Calculated properties

hexagonal La2O3 (P-3m1), Mn on La's site, charge -1, spin 5/2, about C3v symmetry, nucleus: La with 7 O at 2.35 to 2.81 Å, 5.52 Å from the atom with the most spin | hybrid DFT (HSE06) (remark: hardly checked against measurements for such a metal; the isotropic part lacks core polarization) | ¹³⁹La isotropic hyperfine coupling constant 0.56 MHz | axial component T of the ¹³⁹La A-tensor (A∥ = a_iso + 2T) 0.18 MHz
HfO2 (hafnium dioxide) (Pca2_1, no. 29), (La_Hf + Zr_Hf) complex, charge 0, spin 1/2, about C1 symmetry, nucleus: La with 8 O at 2.29 to 2.97 Å, part of the defect, 2.32 Å from the atom with the most spin | DD-PBE0 on HSE06 geometries (remark: a lower, rearranged state exists; the electron may be partly the host's own; the isotropic part lacks core polarization) | ¹³⁹La isotropic hyperfine coupling constant 115 MHz | axial component T of the ¹³⁹La A-tensor (A∥ = a_iso + 2T) 50.8 MHz